formula; space group; system; method; remark; result
La3AuGa3Ge2; P-62m; (10-10) facet, 18.9 Å thick layer; r2SCAN+D3(BJ)-ATM+SOC; -; electronic density of states near the Fermi level (within about 0.2 eV) 0.433 states/eV per atom
MnAuAg; I4mm; -; GGA-PBEsol; -; "electronic density of states near the Fermi level (within about 0.2 eV) 0.316 states/eV per atom; average v_F 7.674 10⁵ m/s; spin polarization near E_F -5.82 %; elastic stiffness coefficient c11 140.1 GPa; elastic stiffness coefficient c12 142.9 GPa; elastic stiffness coefficient c13 112.8 GPa"
Fe5Co3PdNi; P4mm; (110) facet, 5.7 Å thick layer; HISS; -; "electronic density of states near the Fermi level (within about 0.2 eV) 0.180 states/eV per atom; spin polarization near E_F 28.84 %; maximum atom-resolved spin moment 3.432 μ_B"
Ti2NbSb; P4/mmm; (110) surface, 12.2 Å film; GGA-PBEsol; -; electronic density of states near the Fermi level (within about 0.2 eV) 0.882 states/eV per atom
Nb6Mo5Mn; Immm; (001) facet, 13.4 Å thick layer; r²SCAN; -; electronic density of states near the Fermi level (within about 0.2 eV) 0.811 states/eV per atom
Sc4IrNi2; R-3m; -; DFT-LDA; -; electronic density of states near the Fermi level (within about 0.2 eV) 0.531 states/eV per atom
TiCuAl2; R-3m; (11-20) facet, 4.2 Å thick layer; HISS; -; electronic density of states near the Fermi level (within about 0.2 eV) 0.396 states/eV per atom
BaCa2Sn; Cmcm; -; HSE03+SOC; -; electronic density of states near the Fermi level (within about 0.2 eV) 0.280 states/eV per atom
SnTaVS6; Cm; -; r2SCAN+D3(BJ); doubtful: the average over energy may be far from the value at the Fermi level itself, and can even change the other way; electronic density of states near the Fermi level (within about 0.2 eV) 0.149 states/eV per atom
Sr6MgAg; -; film, in (100) orientation,, ~9 Å thick ({110} of the parent tetragonal lattice), outermost Mg replaced by In; HSE; doubtful; electronic density of states near the Fermi level (within about 0.2 eV) 1.096 states/eV per atom
RuPtZnAl; F-43m; (110) facet, 8.5 Å thick layer; GGA-PBEsol; doubtful; electronic density of states near the Fermi level (within about 0.2 eV) 0.667 states/eV per atom
tricopper silicide (Cu3Si); P6_3/mmc; (0001) facet, 10.2 Å thick layer; HSEsol; -; electronic density of states near the Fermi level (within about 0.2 eV) 0.302 states/eV per atom